DFT results

| Crystal | Symmetry | Functional | Volume [Å³ per atom] |
|---|---|---|---|
| ScLuGe<sub>2</sub> | #6 | SOGGA | 19 |
| IrMgGe | #129 | MACE-MPA-0 (machine-learned potential) | 17 |
| ordered Ag<sub>4</sub>Al<sub>0.5</sub>Ga<sub>2.5</sub> | #6 | PET-MAD-S 1.6 (machine-learned potential) | 17 |
| Pb<sub>6</sub>S<sub>2</sub>TeSe<sub>3</sub> | #8 | GGA-PBEsol | 28 |
| BeCdSn2P4 | I-4 | GGA-PBEsol | 22 |
| Sc<sub>2</sub>AsPS<sub>8</sub> | #1 | rev-vdW-DF2 | 22 |
| WMnFeAl | F-43m | MACE-MPA-0 (machine-learned potential) | 13 |
| ordered In<sub>0.4</sub>Al<sub>0.6</sub>Sb | #119 | PET-MAD-S 1.6 (machine-learned potential) | 32 |